{"compound": "sodium indium chromium selenide Na₂InCrSe₄", "space_group": "P2/m, no. 10", "method": "r²SCAN", "hull distance [meV per atom]": 21, "cohesive energy of the solid [eV atom⁻¹]": 3.31, "density ρ [g/cm^3]": 4.88}
{"compound": "Y8PTe4Se3", "space_group": "R-3m", "method": "r2SCAN+rVV10", "real part of the relative permittivity at 633 nm": -1.9, "ε″(633 nm)": 7.5}
{"compound": "yttrium nitride Y₂N", "space_group": "P-3m1, no. 164", "method": "r2SCAN+rVV10", "avg. Bader vol. (Y) [Å^3]": 22.0, "avg. Bader vol. (N) [Å^3]": 16.5}
{"compound": "Ag₂S₂Se₂SnSr", "space_group": "C2, no. 5", "method": "r2SCAN+rVV10 shifted to the HSE06 gap", "computed offset of the absorption onset above the band gap [eV]": 1.25, "threshold energy for direct absorption of 10 per micrometer [eV]": 2.74, "direct absorption coefficient at 589 nm [per μm]": 1.1, "theoretical maximum power conversion efficiency of a 0.5 μm thick solar cell from direct absorption [%]": 7.9}
{"compound": "potassium tin chloride KSn₃Cl₇", "space_group": "C2/m, no. 12", "method": "r2SCAN+rVV10", "m_e* at 14° from the (100) plane normal [mₑ]": 0.36, "b-axis electron effective mass [mₑ]": 0.53, "electron m* at 14° relative to the c axis [mₑ]": 1.7}
{"compound": "C₁₅H₁₉ClO₃", "space_group": "P-1, no. 2", "method": "r2SCAN+rVV10", "conduction-band density-of-states effective mass [mₑ]": 9.3, "N_C (300 K) [cm⁻³]": 7.1e+20, "energy of the next conduction band above the lowest one [eV]": 0.04, "m_dh* [mₑ]": 15, "effective density of states in the valence band at 300 K [cm⁻³]": 1.4e+21, "VB1–VB2 splitting [eV]": 0.03}
{"compound": "Sc2Ru2C3", "space_group": "C2/m", "method": "r²SCAN", "electron occupation of the 3d subshell per scandium atom": 1.8, "DOS-weighted average of E − E_F over occupied Sc 3d states [eV]": -3.01, "electron occupation of the 4d subshell per ruthenium atom": 6.8, "DOS-weighted average of E − E_F over occupied Ru 4d states [eV]": -3.78, "electron occupation of the 2p subshell per carbon atom": 3.2, "DOS-weighted average of E − E_F over occupied C 2p states [eV]": -4.38}
{"compound": "copper chromium telluride Cu₂CrTe₄", "space_group": "P-42m, no. 111", "method": "r2SCAN+rVV10", "total magnetic moment per atom [μ_B/atom]": 0.00}
{"compound": "BaGe₂InSe₆", "space_group": "C2/c, no. 15", "method": "r2SCAN+rVV10", "avg. Bader vol. (Ba) [Å^3]": 27.4, "avg. Bader vol. (In) [Å^3]": 19.3, "avg. Bader vol. (Ge) [Å^3]": 17.0, "avg. Bader vol. (Se) [Å^3]": 33.4}
{"compound": "Mn2ScInO6", "space_group": "R3", "method": "r2SCAN+U", "B_0 [GPa]": 174}
{"compound": "sodium manganese gallium sulfide Na₂MnGaS₄", "space_group": "I-4, no. 82", "method": "r²SCAN", "volume per atom [A^3/atom]": 21.6}
{"compound": "copper vanadium sulfide CuVS₂", "space_group": "P6₃/mmc, no. 194", "method": "r²SCAN", "conduction-band density-of-states effective mass [mₑ]": 0.56, "N_C (300 K) [cm⁻³]": 1e+19, "energy separation to the next conduction band of the same spin [eV]": 0.26, "hole effective mass [mₑ]": 2.2, "m_dh* [mₑ]": 5.8, "effective density of states in the valence band at 300 K [cm⁻³]": 3.5e+20}